| crystal | case | functional | remark | result |
|---|---|---|---|---|
| reaction Cu(Me-amd)* → Cu* + Me-amd* on Al/Cu-terminated η2-CuAl(001) (axes b < c < a) | Me-amd: N,N'-dimethylacetamidinate | optB88-vdW//rev-vdW-DF2 | this method puts whole depositions too far uphill | reaction energy relative to isolated adsorbed species, without coadsorbate interactions -0.41 eV |
| NH2/NH-terminated β-Si3N4(0001) (6.0 and 6.0 nm⁻², respectively) | reaction N-SiH2(NHtBu)* + H → N-SiH(NHtBu)* + H2 (hydrogen abstraction by a radical; following N-H* + SiH2(NHtBu)2 → N-SiH2(NHtBu)* + tBuNH2; the grafted Si is bonded to one NH of the surface), 1.50 nm² cell | rev-vdW-DF2//r2SCAN+rVV10 | not checked against measurements | ΔE_rxn (separated reactants → separated products) -0.77 eV; E_rxn at the preferred site among those considered (non-interacting reactants to non-interacting products) -0.87 eV; reaction energy from isolated reactants to adsorbed products (before desorption) -0.83 eV; E_des of the gas-phase product 0.06 eV |
| hydroxylated anatase TiO2(001) (4.7 terminal OH nm⁻²) | reaction O-H* + SiH2Cl2 → O-SiH2Cl* + HCl (first ligand exchange), 1.28 nm² cell | RPBE//r2SCAN+rVV10 | not checked against measurements; other bonds change too | ΔE_rxn from the separated reactants to the separated products 0.47 eV |
| InGaZnO4 (amorphous) | reaction Ga-O + NH3 → Ga-NH2 + H-O of one molecule with one Ga-O bond, at one 1.84 Å bond picked as typical, with the attacked Ga bonded to 4 O, and the leaving O to 2 Ga and 1 Zn at angles of 115° and 122° to the bond | PBE0-D3(BJ) on r2SCAN+rVV10 geometries | the same calculation in r2SCAN+rVV10 missed its lab check on reaction energies; a learned potential made the glass; other bonds change too; the search is unsure in glasses with a metal; the attacked bond doesn't fully break; includes a lasting rearrangement of the glass | E(product) − E(empty glass) − E(free molecule) 1.40 eV |
| Co(CH3NC(CH3)NCH2)* dissociating to Co* + CH3NC(CH3)NCH2* on CoSi2(110) terminated by both Co and Si | - | r2SCAN+rVV10//rev-vdW-DF2 | this method puts whole depositions too far uphill | reaction energy relative to isolated adsorbed species, without coadsorbate interactions -0.72 eV |
| HCOOH* → HCO* + OH* on PF3-precovered Ru(0001) (2.9 PF3/nm²) | 1.02 nm² cell | r2SCAN+rVV10//rev-vdW-DF2 | not checked against measurements | reaction energy relative to isolated adsorbed species, without coadsorbate interactions -0.52 eV |
| bare NiO(100) | etch step *OH + *OH → *O + H2O(g) (H2O forming from OH and a neighbouring OH; once the site has reacted with 2 HF), 1.38 nm² cell | r2SCAN+rVV10 | not checked against measurements; no Hubbard U; other bonds change too; the initial surface may have a lower form; the reference surface relaxed to a lower form | reaction energy to separated products at the most favourable site found 1.05 eV |
| CHC(CF3)O* + O* -> CC(CF3)O* + OH* on Ir (100) | - | RPBE//rev-vdW-DF2 | not checked against measurements | reaction energy relative to isolated adsorbed species, without coadsorbate interactions 0.09 eV |
| reaction TiCl4* + SiH3* → TiCl3* + SiH3Cl* on Si/Ti-terminated C54-TiSi2(131) (axes a < b < c) | - | r2SCAN+rVV10//rev-vdW-DF2 | this method puts whole depositions too far uphill | reaction energy relative to isolated adsorbed species, without coadsorbate interactions 0.20 eV |
| the reaction Al(dmap)Cl2* → AlCl2* + dmap* on Al/Cu-terminated θ-CuAl2(101) | dmap: 1-dimethylamino-2-propoxide | optB88-vdW//rev-vdW-DF2 | this method puts whole depositions too far uphill | reaction energy relative to isolated adsorbed species, without coadsorbate interactions 0.59 eV |
| decomposition of surface-bound H2O to surface-bound OH and H on Mo(110) with 4.5 coadsorbed N(CH3)2 per nm² | 1.12 nm² cell | rev-vdW-DF2 | not checked against measurements | reaction energy relative to isolated adsorbed species, without coadsorbate interactions -1.49 eV |
| Rh(CH2CHCH2)(CO)2* → Rh(CH2CHCH2)(CO)* + CO* on Rh(100) | - | r2SCAN+rVV10//rev-vdW-DF2 | this method puts whole depositions too far uphill | reaction energy relative to isolated adsorbed species, without coadsorbate interactions -0.26 eV |
| the reaction Al(N(CH3)2)(MeCp)* → Al(MeCp)* + N(CH3)2* on Al-terminated D023-ZrAl3(110) | - | optB88-vdW//rev-vdW-DF2 | this method puts whole depositions too far uphill | reaction energy relative to isolated adsorbed species, without coadsorbate interactions -0.08 eV |
| reaction Hf(N(CH3)2)4* → Hf(CH3NCH2)(N(CH3)2)3* + H* on Si-terminated HfSi(210) (axes b < c < a) | - | optB88-vdW//rev-vdW-DF2 | this method puts whole depositions too far uphill | reaction energy relative to isolated adsorbed species, without coadsorbate interactions -0.14 eV |
| Si(110):H with one H per top Si | etch step (*Si)(*SiH)SiBr2 + Br(g) → (*SiH)SiBr3 + *Si• (Br• breaking the Si-Si back bond; once the site has reacted with 1 HBr), 1.25 nm² cell | HSE06-D3(BJ)//r2SCAN+rVV10 | not checked against measurements; without the halogen atom's spin-orbit coupling | product energy with respect to the separated reactants -2.59 eV |
| Ta(CH3)3(NH2)Cl2* → Ta(CH3)2(NH2)Cl2* + CH3* on the N-terminated ε-TaN(10-11) surface | - | rev-vdW-DF2 | this method puts whole depositions too far uphill; a bond is so stretched that an adsorbate may be little more than its pieces; a pose with a barely broken bond is lower | reaction energy relative to isolated adsorbed species, without coadsorbate interactions -2.18 eV |
| cyclo[C(CH2CH3)CH2CH2CH2CH2]_ads → cyclo[C(CH2CH3)CH2CH2CH2CH]_ads + H_ads at the Al/Ru-terminated RuAl(110) surface | - | optB88-vdW//rev-vdW-DF2 | not checked against measurements | reaction energy relative to isolated adsorbed species, without coadsorbate interactions -0.68 eV |
| SrTiO3 (amorphous) | reaction Ti-O + HF → Ti-F + H-O of one molecule with one Ti-O bond, at one 1.79 Å bond picked for a low transition state, with the attacked Ti bonded to 5 O, and the leaving O to 2 Ti and 1 Sr at angles of 106° and 157° to the bond | r2SCAN+rVV10 | this method missed its lab check on reaction energies; a learned potential made the glass; other bonds change too; the search is unsure in glasses with a metal; the molecule falls apart with no barrier; the attacked bond doesn't fully break | E(product) − E(empty glass) − E(free molecule) -1.66 eV |
| reaction Si3H8* → SiH3SiH2* + SiH3* on Ni/Si-terminated NiSi(111) precovered with 1.9 (EtCp) per nm² | 1.54 nm² cell | rev-vdW-DF2 | not checked against measurements | reaction energy relative to isolated adsorbed species, without coadsorbate interactions -1.42 eV |
| elementary step SiH3CH3* → CH3* + SiH3* on the Si-terminated tetragonal MoSi2(112) slab bearing 12.1 O per nm² | 1.24 nm² cell | RPBE//rev-vdW-DF2 | not checked against measurements; the surface itself rearranges; the layer rearranges into a higher form than its reference, and a lower one may exist; the layer has a lower arrangement that the search missed; may include a further rebuilding of the surface | reaction energy relative to isolated adsorbed species, without coadsorbate interactions -0.23 eV |
| PSG with a cation fraction P/(P + Si) of 1/9 (model Si32P4O74) | reaction Si-O + H2S → Si-SH + H-O of one molecule with one Si-O bond, at one 1.61 Å bond picked as typical, with the attacked Si bonded to 4 O, and the leaving O to 2 Si at an angle of 158° to the bond | r2SCAN+rVV10 | this method missed its lab check on reaction energies; the glass is a bond-switching model | E(product) − E(empty glass) − E(free molecule) 0.93 eV |
| elementary step Ni(CH2CHCH2)2* + * → Ni(CH2CHCH2)* + CH2CHCH2* on Al-terminated NiAl(100) | - | RPBE//rev-vdW-DF2 | this method puts whole depositions too far uphill | reaction energy relative to isolated adsorbed species, without coadsorbate interactions -1.30 eV |
| α-AlF3(01-12) with one added AlF3 unit | ligand transfer F* + Al(NMe2)3 → NMe2* + AlF(NMe2)2, which hands NMe2 to the added Al atom (originally bonded to 5 F), 1.92 nm² cell | RPBE//r2SCAN+rVV10 | not checked against measurements; the product has a lower form | ΔE_rxn (separated reactants → separated products) -0.09 eV |
| CH2-bridged OSG (SiCOH) with CH2 at 25% of the bridging sites (modeled as Si32C16O48H32) | reaction Si-O + CH3OH → Si-OCH3 + H-O of one molecule with one Si-O bond, at one 1.62 Å bond picked as typical, with the attacked Si bonded to 3 O and 1 C, and the leaving O to 2 Si at an angle of 143° to the bond | r2SCAN+rVV10 | this method missed its lab check on reaction energies; the glass is a bond-switching model; other bonds change too | E(product) − E(empty glass) − E(free molecule) 1.06 eV |
| Si2N2O (amorphous) | reaction Si-N + HCl → Si-Cl + H-N of one molecule with one Si-N bond, at one 1.7 Å bond picked as typical, with the attacked Si bonded to 4 N, and the leaving N to 3 Si at angles of 111° and 116° to the bond | rev-vdW-DF2 on r2SCAN+rVV10 geometries | the same calculation in r2SCAN+rVV10 missed its lab check on reaction energies; a learned potential made the glass; the molecule splits at another bond first; the attacked bond doesn't fully break | E(product) − E(empty glass) − E(free molecule) 0.66 eV |
| GeO2 (amorphous) | reaction Ge-O + HCl → Ge-Cl + H-O of one molecule with one Ge-O bond, at one 1.75 Å bond picked as typical, with the attacked Ge bonded to 4 O, and the leaving O to 2 Ge at an angle of 126° to the bond | PBE0-D3(BJ) on r2SCAN+rVV10 geometries | the same calculation in r2SCAN+rVV10 missed its lab check on reaction energies; a learned potential made the glass | E(product) − E(empty glass) − E(free molecule) 0.41 eV |
| hydroxylated monoclinic HfO2(-111), with 2.3 terminal OH and 2.3 bridging OH per nm² | reaction O-H* + SiH(NMe2)3 → O-SiH(NMe2)2* + HNMe2 (first ligand exchange), 1.31 nm² cell | RPBE//r2SCAN+rVV10 | not checked against measurements; other bonds change too; the by-product is still bonded | reaction energy from isolated reactants to adsorbed products (before desorption) 1.80 eV |
| α-Al2O3(0001), hydroxylated, 15.3 bridging OH groups/nm² | reaction O-H* + Ni(acac)2 → O-Ni(acac)* + Hacac (first ligand exchange), 1.37 nm² cell | rev-vdW-DF2//r2SCAN+rVV10 | not checked against measurements | ΔE_rxn from the separated reactants to the separated products 0.91 eV; energy change from the separated reactants to the separated products, at the energetically preferred site found 0.72 eV; reaction energy from separated reactants to adsorbed products, before desorption -0.07 eV; desorption energy of the gas-phase product 0.98 eV |
| surface reaction cyclo[CCHCH(O)CHCH](ads) → cyclo[CCHCHCHCH](ads) + O(ads) on Pt(111) | - | r2SCAN+rVV10//rev-vdW-DF2 | not checked against measurements | reaction energy relative to isolated adsorbed species, without coadsorbate interactions -0.23 eV |
| amorphous WO3 | reaction W-O + HCl → W-Cl + H-O of one molecule with one W-O bond, lowest found in a search over such bonds | rev-vdW-DF2 on r2SCAN+rVV10 geometries | the same calculation in r2SCAN+rVV10 missed its lab check on reaction energies; a learned potential made the glass; its cells are open ones, with large voids; the search is unsure in glasses with a metal | E(product) − E(empty glass) − E(free molecule) -1.15 eV |
| BPSG (Si28B6P4O75 model, Si:B:P = 14:3:2) | reaction B-O + CH3OH → B-OCH3 + H-O of one molecule with one B-O bond, at one 1.35 Å bond picked as typical, with the attacked B bonded to 3 O, and the leaving O to 1 B and 1 Si at an angle of 149° to the bond | r2SCAN+rVV10 | this method missed its lab check on reaction energies; the glass is a bond-switching model; the attacked bond doesn't fully break; the energy may include a settling of the glass | E(product) − E(empty glass) − E(free molecule) -0.03 eV |
| La2Si2O7 (amorphous) | reaction Si-O + HCl → Si-Cl + H-O of one molecule with one Si-O bond, at one 1.6 Å bond picked for a low transition state, with the attacked Si bonded to 4 O, and the leaving O to 1 Si and 2 La at angles of 95° and 116° to the bond | r2SCAN+rVV10 | this method missed its lab check on reaction energies; a learned potential made the glass; other bonds change too; the search is unsure in glasses with a metal; the molecule falls apart with no barrier; the attacked bond doesn't fully break | E(product) − E(empty glass) − E(free molecule) 0.32 eV |